Simulation summary

Compound	Space group	Case	Theory	Remark	Result
SrP	P63/mmc	started as NiAs type	DFT-LDA	doubtful: it includes the strain energy of another functional's geometry	relative total energy (C2/m phase taken as zero) 269.2 meV/atom
zinc-blende InSb	-	-	HSE12s	doubtful: it includes the strain energy of another functional's geometry	relative total energy (C2/m phase taken as zero) -361.2 meV/atom
tetragonal GeO2	No. 141	-	HSE06 hybrid DFT	doubtful: two programs disagree under PBEsol	relative total energy (C2/m phase taken as zero) 18.93 meV/atom
cubic MoP2	No. 205	-	PBEsol+SOC	doubtful: it includes the strain energy of another functional's geometry	relative total energy (C2/m phase taken as zero) 849.9 meV/atom
SbSe2	C2/m	started as C2	r²SCAN+D3(BJ)	-	relative total energy (C2/m phase taken as zero) 0.44 meV/atom
tetragonal Ti5Ir	No. 123	-	DFT-LDA	doubtful: it includes the strain energy of another functional's geometry	relative total energy (C2/m phase taken as zero) 43.54 meV/atom
cubic NbAs2	No. 205	-	MS2	doubtful: it includes the strain energy of another functional's geometry	relative total energy (C2/m phase taken as zero) 791.5 meV/atom
SiS2	Pa-3	-	B3LYP	doubtful: it includes the strain energy of another functional's geometry	relative total energy (C2/m phase taken as zero) 363.9 meV/atom
tetragonal RhCu5	No. 123	-	LAK	doubtful: it includes the strain energy of another functional's geometry	relative total energy (C2/m phase taken as zero) 27.98 meV/atom
cubic GdO2	No. 225	-	DFT (PBEsol)	-	relative total energy (C2/m phase taken as zero) 178.6 meV/atom; Hill-averaged Poisson ratio 0.374; longitudinal wave velocity of the polycrystalline aggregate 4.961 km/s; transverse wave speed cT in a polycrystalline solid 2.223 km/s; ΘD (elastic) 317.6 K